scalar-relativistic LDA predicts that an isolated pair of neutral Ca and Br atoms (lowest electronic state found, relative to the separate atoms) (remark: not checked against measurements) has an interaction potential at an internuclear distance of 0.6 Å of 713.6 eV, an interaction potential at an internuclear distance of 0.7 Å of 441.1 eV, an interaction potential at an internuclear distance of 0.8 Å of 286.6 eV, an interaction potential at an internuclear distance of 0.9 Å of 188.9 eV, an interaction potential at an internuclear distance of 1 Å of 124.0 eV and an interaction potential at an internuclear distance of 1.1 Å of 82.15 eV.
rev-vdW-DF2 predicts that SiBr2/t-MoSi2(112) (Si-terminated) has a shortest Si_ads–Si_surf distance of 2.28 Å, a shortest Si–Mo bond length between adsorbate and surface of 2.54 Å and a longest intra-adsorbate Br-Si bond length of 2.27 Å.